Q: What does r2SCAN+rVV10 give for Pb/1H-WS2 monolayer with one upper-face S monovacancy (one Pb atom, no substrate) (relaxed adsorption geometry, approach from above) (remark: this method missed its lab check)?
A: The height above the sheet's mid-plane is 2.45 Å.

Q: What does DFT (r2SCAN) give for a substitutional Fe dopant (Fe_Si) in diamond cubic Si (most favourable atomic arrangement for each defect charge) (remark: the spin is unsure)?
A: The lowest principal value of the elastic dipole (positive if it expands the crystal) (charge 0) is -4.0 eV, the middle principal value of the elastic dipole (positive if it expands the crystal) (charge 0) is 2.6 eV and the highest principal value of the elastic dipole (positive if it expands the crystal) (charge 0) is 2.6 eV.

Task: estimate the r2SCAN+rVV10 result for one Sn atom on free-standing monolayer 1T-SnS2 with two S vacancies, one in each face and as close as they can be (at the transition state for passing through).
Answer: distance from the sheet's mid-plane 3.14 Å, Bader charge of Sn 1.01 e, Hirshfeld moment of Sn 0.00 μB, net spin moment 0 μB, shortest Sn-S distance 2.48 Å and deformation energy of the sheet 3.71 eV

Q: What does binary-encounter-Bethe (BEB) theory on Hartree-Fock orbitals with an ωB97M-V threshold give for gaseous CH2ClCH2Cl (name: 1,2-dichloroethane) (remark: not checked against measurements)?
A: The electron energy at the peak of the ionization cross section is 74 eV.

Task: estimate the r2SCAN+rVV10//rev-vdW-DF2 result for CH2* → CH* + H* on W(110) (remark: not checked against measurements).
Answer: reaction energy (each species adsorbed separately) -1.08 eV

Q: What does DFT (r2SCAN) give for hexagonal ReB2 (remark: not checked against measurements)?
A: The share of the projected density of states at the Fermi level (Re s orbitals) is 1 %, the share of the projected density of states at the Fermi level (Re p orbitals) is 1 %, the share of the projected density of states at the Fermi level (Re d orbitals) is 79 %, the share of the projected density of states at the Fermi level (B s orbitals) is 1 % and the share of the projected density of states at the Fermi level (B p orbitals) is 20 %.

Q: What does ωB97X-D3(BJ) give for gaseous SnMe2F2⁺ (doublet, cation of: difluorodimethyltin)?
A: The zero-point energy is 2.019 eV.

Q: What does transition-state theory on optB88-vdW//r2SCAN+rVV10 give for (1-ethyl-1,4-cyclohexadiene)(ethylbenzene)ruthenium adsorbed on a full inhibitor layer of (dimethylamino)trimethylsilane (bound by SiMe3(NMe2) → SiC5H14N* + ½ H2; 1.9 per nm²) on clean Ru(0001) surface (1.57 nm² periodic slab model) (remark: not checked against measurements; with estimated vibrations)?
A: The log10 of the rate constant of molecular desorption in s⁻¹ (150 °C) is 12.2.

Q: What does r2SCAN with a full core hole give for an O atom (neighbours Ga at 1.91 Å (which has 4 O), Zn at 2.00 Å (4 O), Zn at 2.07 Å (4 O), In at 2.27 Å (5 O)) in amorphous 3:1:2 indium-gallium-zinc oxide (defect-free quenched model 3 in its rearranged, lower-energy state, convolved with a 1 eV broadening function, energy axis calibrated on the observed ZnO peak) (remark: such values missed their lab check; a learned potential made the glass)?
A: The onset of the O K-edge absorption (where the cross-section reaches 0.25 Mb) is 532.24 eV, the centroid of the O K-edge absorption (over 528 to 548 eV) is 538.23 eV, the peak energy of the O K-edge absorption (1st of 3 peaks) is 533.7 eV, the peak energy of the O K-edge absorption (2nd of 3 peaks) is 536.8 eV and the peak energy of the O K-edge absorption (3rd of 3 peaks) is 540.6 eV.

Q: What does HSE06 on r2SCAN geometries give for an O atom (bonded to 3 In; 3.27 Å from the defect) at an O vacancy holding two H (charge 0; as two H on metals; the missing O was bonded to 2 In and 1 Zn; nearest metals In at 2.1 Å, In at 2.5 Å, Zn at 2.5 Å, Zn at 2.6 Å and Zn at 3.7 Å) in a-InGaZnO4 at a low density of 4.75 g/cm³ (remark: such values missed their lab check; a learned potential made the glass)?
A: The quadrupole coupling C_Q of ¹⁷O is 5.64 MHz.

Task: estimate the transition-state theory on ωB97M-V//r2SCAN+rVV10 result for the reaction SnH3* → SnH* + H2(g) (elimination from an adsorbed fragment; the group's H leaves with one of its own H atoms) at two bonded surface atoms (Ge-SnH3 and Ge-H) on otherwise hydrogen-terminated Ge(110) surface (1.36 nm² simulation cell) (remark: not checked against measurements; a higher saddle may lie on the way; the surface rearranged as it relaxed).
Answer: log10 of the rate constant of crossing the barrier in s⁻¹ (300 °C) -1.2, log10 of the rate constant of crossing the barrier in s⁻¹ (400 °C) 1.0 and log10 of the rate constant of crossing the barrier in s⁻¹ (500 °C) 2.5

Q: What does rev-vdW-DF2//r2SCAN+rVV10 give for the reaction Sn (second layer) + Ge (top layer) → Sn (top layer) + Ge (second layer) (direct exchange between the top two layers; the two bonded atoms swap places directly, with no adatom or vacancy to help) on unpassivated, adsorbate-free Ge(001) surface, 2×1 (2.56 nm² simulation cell) (remark: not checked against measurements; a bare dimer is flat rather than buckled in some state; a structure isn't fully relaxed; its electronic state is in doubt)?
A: The activation barrier is 0.98 eV, the reverse barrier is 1.20 eV and the overall barrier (largest rise from any state to a later one) is 1.01 eV.